{"formula": "SO2Cl2", "sg": "Fdd2", "xc": "rev-vdW-DF2", "remark": "doubtful: it relaxed to a cell whose proportions differ from the given one's by over 8%", "electron band mass [m_0]": 1.14}
{"formula": "CaMnF6", "sg": "P312", "xc": "WC", "remark": "doubtful", "electron band mass [m_0]": 8.84}
{"formula": "ordered Hf0.25Zr0.75S2", "sg": "P-4m2", "xc": "r2SCAN meta-GGA", "electron band mass [m_0]": 0.23}
{"formula": "KMgBiI6", "sg": "P312", "xc": "r2SCAN meta-GGA", "electron band mass [m_0]": 1.05}
{"formula": "ZnTe", "sg": "P6422", "case": "under biaxial strain of -1.2% in the (11-20) plane", "xc": "GGA-PBEsol", "electron band mass [m_0]": 0.06, "expt.": "unstrained ZnTe (cubic (Td), F-43m): electron mass 0.12 m_e (single crystal)"}
{"formula": "PbTiTeO6", "sg": "P-6c2", "xc": "GGA-PBEsol", "electron band mass [m_0]": 0.60}
{"formula": "Ti2GeSiO8", "sg": "I-4", "case": "on the lattice of Zr2GeSiO8", "xc": "MS2", "electron band mass [m_0]": 2.09}
{"formula": "Ta2O5", "sg": "Pbam", "case": "+2% [100] uniaxial strain, lateral dimensions fixed", "xc": "GGA-PBEsol", "electron band mass [m_0]": 0.70}